First-principles data

Within PBEsol, neutral antisite platinum on the rhodium sublattice (PtRh) in RhPtGe [F-43m] (24-atom supercell) is found to have an electronic DOS in a window of about ±0.4 eV centered on the Fermi energy of 0.314 states/eV per atom.

Within r2SCAN+rVV10, an ultrathin sheet of TaGaOCl4 [C2, no. 5] (N = 3 layers) is found to have a mean nearest-neighbor separation of 2.296 Å, a thickness t measured between outermost atomic centres of 15.04 Å and an average interlayer spacing of 5.814 Å.

Within HSEsol+SOC, the (110) surface of TaNbMo2 [P4/mmm] (9.0 Å film) is found to have an electron work function of 4.7 eV.

Within r2SCAN+D3(BJ), a sheet of CdI2 [R-3m] (1 layer) is found to have a CBM depth below vacuum of 3.7 eV.

Within r²SCAN, HfZrRu<sub>2</sub>Co<sub>8</sub> [P-4m2] is found to have a magnetic moment of 1.3 Bohr magnetons per atom.

Within HISS, a sheet of YBr3 [R-3] (4 layers) is found to have a calculated minimum direct band gap of 5.824 eV and a m<sub>h</sub>* (harmonic average over directions) of 6.271 m_0.

Within MACE-MPA-0 (machine-learned potential), BaPt<sub>4</sub>Si<sub>4</sub> [I4/m] is found to have a Voigt–Reuss–Hill shear modulus of 58.18 GPa, a Hill-averaged Young's modulus of 153.0 GPa, an elastic constant C<sub>11</sub> of 198.5 GPa, an elastic constant C<sub>12</sub> of 98.02 GPa, an elastic constant C<sub>13</sub> of 91.50 GPa and an elastic constant C<sub>33</sub> of 293.4 GPa.

the (001) Sc<sub>4</sub>GaN<sub>5</sub> surface [Immm] (thickness t = 7.8 Å) was studied in r²SCAN, where its CBM depth below vacuum equals 2.6 eV.

Zr2Ti2CuAg [Pm] was studied in PBEsol, where its volume equals 18 Å^3/atom.

Within PET-OMat-S (machine-learned potential), the (0001) Fe<sub>2</sub>Co<sub>3</sub> surface [R-3m] (thickness t = 10.1 Å) (remark: not the ground state) is found to have an E<sub>surf</sub> of 2.4 J m⁻².

the (11-20) Cd<sub>3</sub>HgS<sub>2</sub>Se<sub>2</sub> surface [R3m] (thickness t = 8.4 Å) was studied in PET-MAD-S 1.6+D3(BJ) (machine-learned potential), where its E<sub>surf</sub> equals 0.4 J m⁻².

Co<sub>12</sub>Cu<sub>3</sub>Pd [P-6m2] was studied in r²SCAN, where its volume equals 11 Å^3/atom.

Co<sub>3</sub>Ag [P-6m2] was studied in r2SCAN+rVV10, where its electronic DOS in a window of about ±0.4 eV centered on the Fermi energy equals 0.788 states/eV per atom, its spin polarisation in the vicinity of the Fermi level equals -68.64 % and its largest atomic spin magnetic moment equals 1.976 μB.

Cadmium on the niobium site (CdNb) in α-NbPd<sub>3</sub> (11.1% Cd doping) was studied in r2SCAN+SOC, where its electronic DOS in a window of about ±0.4 eV centered on the Fermi energy equals 0.478 states/eV per atom.

Within HSE12s, Ta<sub>4</sub>AgAu [P1] is found to have an electronic DOS in a window of about ±0.4 eV centered on the Fermi energy of 0.661 states/eV per atom.

the (100) CrB-type YGe surface (thickness t = 6.4 Å) was studied in optPBE-vdW, where its calculated electronic band gap equals 0.0 eV. In the lab, bulk YGe (Cmcm) shows a band gap of 0 eV (metallic, no gap).